{"formula": "cleavage of surface-bound AlH into adsorbed Al and H atoms on the Al-terminated (100) facet of NiAl", "xc": "harmonic transition-state theory on RPBE//rev-vdW-DF2", "log10 of the rate constant of the forward reaction in s⁻¹ at 200 °C": 7.0, "log10 of the rate constant of the forward reaction in s⁻¹ at 300 °C": 8.1, "log10 of the rate constant of the forward reaction in s⁻¹ at 400 °C": 8.8, "log10 of the reverse rate constant in s⁻¹ at 300 °C, per site at unit coverages": 7.0}
{"formula": "reaction Ru(cymene)(tmm)* + O* → Ru(CH2C(CH)CH2)(cymene)* + OH* on Ru(0001) precovered with 7.5 O per nm²", "case": "1.59 nm² cell, cymene: p-cymene, tmm: trimethylenemethane", "xc": "harmonic transition-state theory on optB88-vdW//rev-vdW-DF2", "remark": "the same calculation in rev-vdW-DF2 missed its lab check on clean surfaces' barriers; may be too fast, as any rise to the separated fragments isn't counted", "log10 of the forward rate constant in site⁻¹ s⁻¹ at 200 °C and unit coverages": 4.5, "log10 of the forward rate constant in site⁻¹ s⁻¹ at 300 °C and unit coverages": 5.9, "log10 of the forward rate constant in site⁻¹ s⁻¹ at 400 °C and unit coverages": 6.9}
{"formula": "CH3NCH2* → CH3NCH* + H* on the Al-terminated D0₂₃ ZrAl3(110) surface", "xc": "harmonic transition-state theory on r2SCAN+rVV10//rev-vdW-DF2", "remark": "the same calculation in rev-vdW-DF2 missed its lab check on barriers", "log10 of the rate constant of the forward reaction in s⁻¹ at 200 °C": 6.9, "log10 of the rate constant of the forward reaction in s⁻¹ at 300 °C": 8.0, "log10 of the rate constant of the forward reaction in s⁻¹ at 400 °C": 8.8, "log10 of the reverse rate constant in s⁻¹ at 300 °C, per site at unit coverages": 4.5, "log10 of the reactive sticking coefficient at 300 °C": 0.0}
{"formula": "acac elimination, SiIOC(CH3)(CHC(CH3)(O))* → acac* + SiI*, on Ni/Si-terminated NiSi(010) (b < a < c axis convention)", "case": "acac: acetylacetonate", "xc": "harmonic transition-state theory on RPBE//rev-vdW-DF2", "log10 of the rate constant of the forward reaction in s⁻¹ at 200 °C": 12.5, "log10 of the rate constant of the forward reaction in s⁻¹ at 300 °C": 12.6, "log10 of the rate constant of the forward reaction in s⁻¹ at 400 °C": 12.6, "log10 of the reverse rate constant in s⁻¹ at 300 °C, per site at unit coverages": 7.6}
{"formula": "CHCCCH* → CHCCC* + H* on Al/Ru-terminated RuAl(110)", "xc": "harmonic transition-state theory on r2SCAN+rVV10//rev-vdW-DF2", "remark": "the same calculation in rev-vdW-DF2 missed its lab check on barriers; the slab's lower magnetic state isn't used", "log10 of the rate constant of the forward reaction in s⁻¹ at 200 °C": 5.6, "log10 of the rate constant of the forward reaction in s⁻¹ at 300 °C": 7.0, "log10 of the rate constant of the forward reaction in s⁻¹ at 400 °C": 8.0, "log10 of the reverse rate constant in s⁻¹ at 300 °C, per site at unit coverages": 5.4, "log10 of the reactive sticking coefficient at 300 °C": 0.0}
{"formula": "CHCCHCHO(ads) → CHCHCCH(ads) + O(ads) on the Pt(111) surface", "xc": "harmonic transition-state theory on optB88-vdW//rev-vdW-DF2", "remark": "the same calculation in rev-vdW-DF2 missed its lab check on barriers", "log10 of the rate constant of the forward reaction in s⁻¹ at 200 °C": -3.8, "log10 of the rate constant of the forward reaction in s⁻¹ at 300 °C": -0.9, "log10 of the rate constant of the forward reaction in s⁻¹ at 400 °C": 1.1, "log10 of the reverse rate constant in s⁻¹ at 300 °C, per site at unit coverages": 4.1}
{"formula": "dissociation of adsorbed CH3CH2OH into adsorbed CH3CH2O and H on CH2CHCHCH2-precovered Mo(110) (1.8 CH2CHCHCH2 per nm²)", "case": "1.12 nm² surface supercell", "xc": "harmonic transition-state theory on r2SCAN+rVV10//rev-vdW-DF2", "remark": "the same calculation in rev-vdW-DF2 missed its lab check on clean surfaces' barriers; the layer has a lower arrangement that the search missed", "log10 of the rate constant of the forward reaction in s⁻¹ at 200 °C": 12.3, "log10 of the rate constant of the forward reaction in s⁻¹ at 300 °C": 12.5, "log10 of the rate constant of the forward reaction in s⁻¹ at 400 °C": 12.7, "log10 of the reverse rate constant in s⁻¹ at 300 °C, per site at unit coverages": -5.0}
{"formula": "elementary step SiHCl3(ads) → SiHCl2(ads) + Cl(ads) on CH2CHCH2-precovered (2.9 nm⁻²) δ-Ni2Si(100) with Ni termination, indexed in the b < a < c setting", "case": "1.05 nm² surface supercell", "xc": "harmonic transition-state theory on r2SCAN+rVV10//rev-vdW-DF2", "remark": "the same calculation in rev-vdW-DF2 missed its lab check on clean surfaces' barriers; the layer rearranges into a higher form than its reference, and a lower one may exist; a pose with a barely broken bond is lower; an adsorbed state may be short-lived; the barrier may be too high, as the path starts above the reactants' lowest state", "log10 of the rate constant of the forward reaction in s⁻¹ at 200 °C": 8.9, "log10 of the rate constant of the forward reaction in s⁻¹ at 300 °C": 9.5, "log10 of the rate constant of the forward reaction in s⁻¹ at 400 °C": 10.0}
{"formula": "CH3CH(CH3)OH(ads) → CH3CH(CH3)O(ads) + H(ads) on Ir(111) at a Cl precoverage of 7.8 nm⁻²", "case": "1.03 nm² surface supercell", "xc": "harmonic transition-state theory on r2SCAN+rVV10//rev-vdW-DF2", "remark": "the same calculation in rev-vdW-DF2 missed its lab check on clean surfaces' barriers; the layer rearranges into a higher form than its reference, and a lower one may exist; the barrier may be too high, as the path starts above the reactants' lowest state; the search may have missed a lower arrangement of the layer; may be too fast, as any rise to the separated fragments isn't counted", "log10 of the rate constant of the forward reaction in s⁻¹ at 200 °C": -1.1, "log10 of the rate constant of the forward reaction in s⁻¹ at 300 °C": 1.3, "log10 of the rate constant of the forward reaction in s⁻¹ at 400 °C": 3.1}
{"formula": "reaction acac* → CH3CCHC(CH3)O* + O* on Al/Cu-terminated θ-CuAl2(101)", "case": "acac: acetylacetonate", "xc": "harmonic transition-state theory on RPBE//rev-vdW-DF2", "log10 of the rate constant of the forward reaction in s⁻¹ at 200 °C": 0.3, "log10 of the rate constant of the forward reaction in s⁻¹ at 300 °C": 2.3, "log10 of the rate constant of the forward reaction in s⁻¹ at 400 °C": 3.6}
{"formula": "the reaction CO* → C* + O* on Rh(100)", "xc": "harmonic transition-state theory on r2SCAN+rVV10//rev-vdW-DF2", "remark": "the same calculation in rev-vdW-DF2 missed its lab check on barriers", "log10 of the rate constant of the forward reaction in s⁻¹ at 200 °C": -8.7, "log10 of the rate constant of the forward reaction in s⁻¹ at 300 °C": -5.1, "log10 of the rate constant of the forward reaction in s⁻¹ at 400 °C": -2.5, "log10 of the reverse rate constant in s⁻¹ at 300 °C, per site at unit coverages": -4.5, "log10 of the reactive sticking coefficient at 300 °C": -0.9}
{"formula": "reaction Ta(CH3)3Cl2* → Ta(CH3)3Cl* + Cl* on Al-terminated Al3Ta(110) precovered with 3.6 CH3CH(CH2)CH3 per nm²", "case": "1.4 nm² surface supercell", "xc": "harmonic transition-state theory on r2SCAN+rVV10//rev-vdW-DF2", "remark": "the same calculation in rev-vdW-DF2 missed its lab check on clean surfaces' barriers; the barrier may be too high, as the path starts above the reactants' lowest state; the saddle has no imaginary mode on a rigid slab; the layer rearranges into a higher form than its reference, and a lower one may exist; may be too fast, as any rise to the separated fragments isn't counted", "log10 of the rate constant of the forward reaction in s⁻¹ at 200 °C": 2.9, "log10 of the rate constant of the forward reaction in s⁻¹ at 300 °C": 4.7, "log10 of the rate constant of the forward reaction in s⁻¹ at 400 °C": 6.0, "log10 of the reactive uptake coefficient at 300 °C, excluding site blocking by the layer": -8.8}
{"formula": "the reaction CH4* → CH3* + H* on Al-terminated Ni2Al3(10-11)", "xc": "harmonic transition-state theory on RPBE//rev-vdW-DF2", "log10 of the rate constant of the forward reaction in s⁻¹ at 200 °C": -1.7, "log10 of the rate constant of the forward reaction in s⁻¹ at 300 °C": 0.3, "log10 of the rate constant of the forward reaction in s⁻¹ at 400 °C": 1.7, "log10 of the reverse rate constant in s⁻¹ at 300 °C, per site at unit coverages": -1.0, "log10 of the reactive sticking coefficient at 300 °C": -12.5}
{"formula": "O loss from MoOBr* to give MoBr* and O* on the Si-terminated (110) facet of Mo3Si already carrying 17.7 Si adatoms per nm²", "case": "1.35 nm² surface supercell", "xc": "harmonic transition-state theory on optB88-vdW//rev-vdW-DF2", "remark": "the same calculation in rev-vdW-DF2 missed its lab check on clean surfaces' barriers; the surface itself rearranges; the saddle has no imaginary mode on a rigid slab; the search may have missed a lower arrangement of the layer", "log10 of the rate constant of the forward reaction in s⁻¹ at 200 °C": 7.0, "log10 of the rate constant of the forward reaction in s⁻¹ at 300 °C": 7.9, "log10 of the rate constant of the forward reaction in s⁻¹ at 400 °C": 8.6}
{"formula": "conversion of MoBr4* and H* to MoBr3* and HBr* on the mixed Mo–N termination of β-Mo2N(001)", "xc": "harmonic transition-state theory on r2SCAN+rVV10//rev-vdW-DF2", "remark": "the same calculation in rev-vdW-DF2 missed its lab check on barriers; may include the slab's own magnetism; the program warned about an electronic state; close to its periodic image, so may depend on the cell's size; a much lower path may exist; the path's real top is probably higher; probably too high; only an estimate, as no saddle converged; a reactant or product has no intact minimum", "log10 of the forward rate constant in site⁻¹ s⁻¹ at 200 °C and unit coverages": -18.5, "log10 of the forward rate constant in site⁻¹ s⁻¹ at 300 °C and unit coverages": -12.6, "log10 of the forward rate constant in site⁻¹ s⁻¹ at 400 °C and unit coverages": -8.5}
{"formula": "the reaction COOH* → CO* + OH* on Si-terminated ZrSi2(021) (axes c < a < b)", "xc": "harmonic transition-state theory on r2SCAN+rVV10//rev-vdW-DF2", "remark": "the same calculation in rev-vdW-DF2 missed its lab check on barriers; the barrier may be too low, as DFT didn't follow the whole path", "log10 of the rate constant of the forward reaction in s⁻¹ at 200 °C": 6.0, "log10 of the rate constant of the forward reaction in s⁻¹ at 300 °C": 7.5, "log10 of the rate constant of the forward reaction in s⁻¹ at 400 °C": 8.6, "log10 of the reverse rate constant in s⁻¹ at 300 °C, per site at unit coverages": 0.1}
{"formula": "Co(CH2CHCH2)(CO)3(a) → Co(CO)3(a) + CH2CHCH2(a) on Si-terminated CoSi2(111) with 5.4 adsorbed CH3 per nm²", "case": "1.49 nm² surface supercell", "xc": "harmonic transition-state theory on r2SCAN+rVV10//rev-vdW-DF2", "remark": "the same calculation in rev-vdW-DF2 missed its lab check on clean surfaces' barriers; the surface itself rearranges; the barrier may be far too high, as the path may not begin at the reactant's lowest pose; a lower path may have been missed; may be too fast, as any rise to the separated fragments isn't counted", "log10 of the rate constant of the forward reaction in s⁻¹ at 200 °C": -6.2, "log10 of the rate constant of the forward reaction in s⁻¹ at 300 °C": -2.3, "log10 of the rate constant of the forward reaction in s⁻¹ at 400 °C": 0.5}
{"formula": "reaction HfCp2Cl2* + SiH3* → HfCp2Cl* + SiH3Cl* on Si-terminated HfSi(210) (axes b < c < a)", "xc": "harmonic transition-state theory on r2SCAN+rVV10//rev-vdW-DF2", "remark": "the same calculation in rev-vdW-DF2 missed its lab check on barriers; only an estimate, as no saddle converged", "log10 of the forward rate constant in site⁻¹ s⁻¹ at 200 °C and unit coverages": -2.2, "log10 of the forward rate constant in site⁻¹ s⁻¹ at 300 °C and unit coverages": 0.2, "log10 of the forward rate constant in site⁻¹ s⁻¹ at 400 °C and unit coverages": 2.0, "log10 of the reverse rate constant in s⁻¹ at 300 °C, per site at unit coverages": 5.0}
{"formula": "reaction Al(CH3)* → Al* + CH3* on Al-terminated Al3Ti(110) precovered with 5.7 Al(CH3) per nm²", "case": "1.4 nm² surface supercell", "xc": "harmonic transition-state theory on r2SCAN+rVV10//rev-vdW-DF2", "remark": "the same calculation in rev-vdW-DF2 missed its lab check on clean surfaces' barriers; the layer has a lower arrangement that the search missed; the barrier may be too high, as the path starts above the reactants' lowest state; the saddle has no imaginary mode on a rigid slab; the search may have missed a lower arrangement of the layer", "log10 of the rate constant of the forward reaction in s⁻¹ at 200 °C": 3.5, "log10 of the rate constant of the forward reaction in s⁻¹ at 300 °C": 5.0, "log10 of the rate constant of the forward reaction in s⁻¹ at 400 °C": 6.0}
{"formula": "reaction HfCp2NCl* → HfCp2N* + Cl* on Hf/N-terminated HfN(100)", "xc": "harmonic transition-state theory on r2SCAN+rVV10//rev-vdW-DF2", "remark": "the same calculation in rev-vdW-DF2 missed its lab check on barriers", "log10 of the rate constant of the forward reaction in s⁻¹ at 200 °C": 3.1, "log10 of the rate constant of the forward reaction in s⁻¹ at 300 °C": 4.8, "log10 of the rate constant of the forward reaction in s⁻¹ at 400 °C": 5.9}
{"formula": "the reaction Ti(CH3)2Cp2* → Ti(cyclo[CCHCHCHCH])(CH3)2(Cp)* + H* on Si-terminated C54-TiSi2(111) precovered with 3.9 N(CH3)2 per nm²", "case": "1.82 nm² cell", "xc": "harmonic transition-state theory on rev-vdW-DF2", "remark": "this method missed its lab check on clean surfaces' barriers; the surface itself rearranges; the layer rearranges into a higher form than its reference, and a lower one may exist; the search may have missed a lower arrangement of the layer; the barrier may be far too high, as the top wasn't joined to the reactant; no saddle, as the path falls straight to the products; may be too fast, as any rise to the separated fragments isn't counted", "log10 of the rate constant of the forward reaction in s⁻¹ at 200 °C": -11.7, "log10 of the rate constant of the forward reaction in s⁻¹ at 300 °C": -7.6, "log10 of the rate constant of the forward reaction in s⁻¹ at 400 °C": -4.6, "log10 of the reactive uptake coefficient at 300 °C, excluding site blocking by the layer": -20.5}
{"formula": "reaction SiH3Cl* → SiH3* + Cl* on Si-terminated TaSi2(10-12) precovered with 7.9 CH3O per nm²", "case": "1.53 nm² surface supercell", "xc": "harmonic transition-state theory on RPBE//rev-vdW-DF2", "remark": "the surface itself rearranges; an adsorbed state may be short-lived; it may split as it lands; the layer has a lower arrangement that the search missed; the search may have missed a lower arrangement of the layer; may include a further rebuilding of the surface; no saddle, and the path may rise further; the reactant is unbound in this method, so this means little", "log10 of the rate constant of the forward reaction in s⁻¹ at 200 °C": 8.8, "log10 of the rate constant of the forward reaction in s⁻¹ at 300 °C": 9.5, "log10 of the rate constant of the forward reaction in s⁻¹ at 400 °C": 10.0}
{"formula": "the reaction SiBr3N(CH3)2* → SiBr2N(CH3)2* + Br* on Mo/Si-terminated tetragonal MoSi2(110)", "xc": "harmonic transition-state theory on rev-vdW-DF2", "remark": "this method missed its lab check on barriers; an adsorbate has partly split; further bonds break past the saddle", "log10 of the rate constant of the forward reaction in s⁻¹ at 200 °C": 9.3, "log10 of the rate constant of the forward reaction in s⁻¹ at 300 °C": 9.6, "log10 of the rate constant of the forward reaction in s⁻¹ at 400 °C": 9.8}
{"formula": "CH3C* dissociating to CH2C* + H* on Al/Cu-terminated η2-CuAl(001) (b < c < a)", "xc": "harmonic transition-state theory on r2SCAN+rVV10//rev-vdW-DF2", "remark": "the same calculation in rev-vdW-DF2 missed its lab check on barriers", "log10 of the rate constant of the forward reaction in s⁻¹ at 200 °C": -0.4, "log10 of the rate constant of the forward reaction in s⁻¹ at 300 °C": 1.8, "log10 of the rate constant of the forward reaction in s⁻¹ at 400 °C": 3.3, "log10 of the reverse rate constant in s⁻¹ at 300 °C, per site at unit coverages": 7.4}